Within DFT (r2SCAN), tetragonal Sc2FeSi2 in P4/mbm, No. 127 is found to have a magnetic moment of 0.00 μB per atom.

Within DFT (r2SCAN), monoclinic YHfRh in C2/m, No. 12 is found to have a magnetic moment of 0.12 μB per atom.

Within DFT (r2SCAN), cubic Ti2CrCo in Fm-3m, No. 225 is found to have a magnetic moment of 0.60 μB per atom.

tetragonal Ba3Ce2O5F2 in I4/mmm, No. 139 was studied in r²SCAN+U, where its magnetic moment equals 0.00 μB per atom.

orthorhombic BiFe2OsO8 in Cmmm, No. 65 was studied in r²SCAN+U, where its magnetic moment equals 0.00 μB per atom.

monoclinic C2H8Cl3MnN in P21/c, No. 14 was studied in r²SCAN+rVV10, where its magnetic moment equals 0.00 μB per atom.

Within DFT (r2SCAN), monoclinic Yb2P2O7 in C2/m, No. 12 is found to have a magnetic moment of 0.00 μB per atom.

Within r²SCAN+rVV10, CsCe2S4 in Pnma is found to have a magnetic moment of 0.00 μB per atom.

trigonal CsCe2Br6 in P-31m, No. 162 was studied in r²SCAN+U, where its magnetic moment equals 0.33 μB per atom.

Within r²SCAN+U, monoclinic SrNiReO6 in C2, No. 5 is found to have a magnetic moment of 0.11 μB per atom.

monoclinic Na2MgUTe4 in P2/m, No. 10 was studied in r²SCAN+rVV10, where its magnetic moment equals 0.25 μB per atom.

Within r²SCAN+rVV10, monoclinic Cs2Ce2VSe6 in C2/m, No. 12 is found to have a magnetic moment of 0.27 μB per atom.

VNi6Rh2 in C2/m was studied in DFT (r2SCAN), where its magnetic moment equals 0.47 μB per atom.

Within DFT (r2SCAN), tetragonal VCoNiGa in I-4m2, No. 119 is found to have a magnetic moment of 0.74 μB per atom.

trigonal Eu2TlIn3 in P3m1, No. 156 was studied in DFT (r2SCAN), where its magnetic moment equals 2.35 μB per atom.

monoclinic AgBr2 in C2/m, No. 12 was studied in r²SCAN+rVV10, where its magnetic moment equals 0.00 μB per atom.

tetragonal Ba10MnRu4O20 in I4/mmm, No. 139 was studied in r²SCAN+U, where its magnetic moment equals 0.34 μB per atom.

monoclinic RbCuFe2Cl8 in C2/m, No. 12 was studied in r²SCAN+U+rVV10, where its magnetic moment equals 0.00 μB per atom.

monoclinic CoRhTiSe4 in Cm, No. 8 was studied in DFT (r2SCAN), where its magnetic moment equals 0.00 μB per atom.

triclinic LuOsO4 in P-1, No. 2 was studied in DFT (r2SCAN), where its magnetic moment equals 0.00 μB per atom.

hexagonal Mg6CoIn2 in P-62m, No. 189 was studied in DFT (r2SCAN), where its magnetic moment equals 0.00 μB per atom.

orthorhombic TlEuI3 in Cmcm, No. 63 was studied in r²SCAN+rVV10, where its magnetic moment equals 1.40 μB per atom.

Within DFT (r2SCAN), orthorhombic RuIrO4 in Cmmm, No. 65 is found to have a magnetic moment of 0.00 μB per atom.

Within DFT (r2SCAN), tetragonal FeRuP in P4/nmm, No. 129 is found to have a magnetic moment of 0.00 μB per atom.